Computed values

Si2TeSe3 in #5 | HSE06 | calculated bandgap energy: 2.57 eV
MgCd2Sb2 in #137 | HSE06 | calculated bandgap energy: 0.55 eV
LaN in F-43m | HSE06 | calculated bandgap energy: 2.18 eV
CaLaAgSe2S in #63 | r2SCAN | calculated bandgap energy: 1.63 eV
C35H4 in P-1 | HSE06 | calculated bandgap energy: 0.06 eV
ScHfAu4 in C2/m | PBEsol | calculated bandgap energy: 0.00 eV
GeBrF in #33 | DD-r²SCANH with spin-orbit coupling | calculated bandgap energy: 5.63 eV
Hf2Zr6Ta2O21 in #46 | r2SCAN | calculated bandgap energy: 3.19 eV
AlSb in Pnnm | r²SCAN+rVV10 | calculated bandgap energy: 1.12 eV [lab value: AlSb (phase not stated): band gap 1.6 eV (indirect, approximate absorption edge, optical absorption)]
SbAsSe2S in P21/c | HSE06 | calculated bandgap energy: 1.85 eV
Cs4Sn2Br3Cl9 in #8 | G0W0 with spin-orbit coupling | calculated bandgap energy: 4.77 eV
Be3I4Br2 in #33 | HSE06+D3 | calculated bandgap energy: 4.88 eV